DFT results

Crystal; Case; Theory; Remark; Result
isolated slab with 5 metal-atom layers built from bulk P21/c ZrO2 in the (-111) orientation; with 4 H2O taken up on each face per 44 Å² cell; r2SCAN on r2SCAN+rVV10 geometries; "not checked against measurements; some molecules are loosely bound and turn easily; sensitive to the arrangement of H"; magnitude of the vacuum-level offset between the two faces 0.00 eV
SiO2 on Si0.75Ge0.25(110) strained to Si; Si dangling bond (backed by three Si, a centre of the Pb family) near the interface, 0.9 Å into the Si0.75Ge0.25 from interface 1, total charge +1, reaction: Si-H + H in a bond of the channel → bare Si + H2; HISS; "one path at one site in one model; the same calculation in HSE06 missed its lab check"; "energy of the reaction's starting state measured from an isolated uncharged dangling bond, H2 in vacuum and a hole at the Si0.75Ge0.25 valence-band top -0.40 eV; transition-state energy relative to an isolated neutral dangling bond, gas-phase H2 and a hole at the valence-band maximum of Si0.75Ge0.25 0.69 eV; EFS relative to isolated DB⁰ + H2(g) + h⁺ at the Si0.75Ge0.25 VBM 0.06 eV"